[r²SCAN] BaNpTcO₆ [P312]: ab-plane effective electron mass = 8.7 m₀
[r2SCAN+U] V₃OF₅ [C2/m]: m_e*[001] = 0.91 m₀
[r2SCAN+rVV10] C₆H₁₈FeHgN₄Sb₂Se₅ [P1̄]: electron mass 15° off the [11̄0] direction = 22 m₀
[r2SCAN+U] SrMnTaO₅ [C2/c]: effective electron mass in the b direction = 2.9 m₀, electron mass in a direction 8° away from the perpendicular to the b–c plane = 7.8 m₀, effective mass of electrons at an angle of 8° to the crystallographic c axis = 16 m₀
[r²SCAN] Ca₇H₁₂At₂ [P6̄]: ab-plane effective electron mass = 2.8 m₀, m_e*[001] = 1.9 m₀
[r2SCAN+rVV10] beta-SnSe: effective electron mass in the b direction = 0.073 m₀, m_e*[001] = 0.77 m₀, m_e* along a = 1.4 m₀
[r2SCAN+rVV10] Rb4Ce3TbS8 [R-3m]: ab-plane effective electron mass = 1.1 m₀, m_e*[001] = 1.0 m₀
[r2SCAN+rVV10] Ba₂HoInSe₅ [Cmc2₁]: m_e* along a = 0.18 m₀, m_e*[001] = 0.28 m₀, effective electron mass in the b direction = 0.51 m₀